Q: What does hybrid DFT (HSE06) give for the V(O)–V(Zn) pair in wurtzite zinc(II) oxide (charge +2, spin 1, about Cs symmetry, nucleus: Zn with 4 O at 1.94 to 2.01 Å, 2.01 Å from the atom with the most spin, mean of 2 alike, the lower in isotropic coupling's size of 2 such) (remark: the isotropic part lacks core polarization)?
A: The ⁶⁷Zn HFC tensor eigenvalue of least magnitude is -8.14 MHz, the intermediate-magnitude principal value of the ⁶⁷Zn hyperfine tensor is -8.84 MHz and the principal component of A(⁶⁷Zn) with the largest absolute value is -11.3 MHz.